Calculated properties

Crystal  Space group  System  Functional  Averaged surface energy E_surf [J/m2]  Mean direction-averaged surface stress (tensile positive) [N/m]
tetragonal LaNiPdSi2  I-4m2  (103) slab, terminated by Ni over Si and, on the other side, terminated by Pd over Si  r²SCAN  1.19  0.6
monoclinic Ag2In2Te3S  C2  (110) slab, terminated by S over In and, on the other side, terminated by Ag over Te  r2SCAN+rVV10  0.43  0.0
hexagonal ScIr3B2  P6/mmm  (11-21) slab, terminated by Ir over ScIr2B2 and, on the other side, terminated by ScIr2B2 over Ir  r²SCAN  2.02  3.5
tetragonal CuMg2AlSe4  I-42m  (110) slab, terminated by CuAlSe2 over Mg2Se2 and, on the other side, terminated by Mg2Se2 over CuAlSe2  r²SCAN  0.51  0.3
Ti2VAl3  Cmmm  (001) surface, ending in Ti2V over 3 Al and, on the other side, ending in 3 Al over Ti2V  r²SCAN  2.34  1.0
BaN2  C2/c  (001) surface, ending in N over N and, on the other side, ending in Ba over N  r²SCAN  0.90  -0.3
cubic Y4Sb3  I-43d  (211) slab, terminated by a half layer of Y over Y and Sb  r2SCAN+rVV10  1.17  0.5
tetragonal Ba3AlO5  I4/mcm  (001) slab, terminated by Ba2O over 2 O and, on the other side, terminated by 2 O over BaAl  r²SCAN  1.11  0.2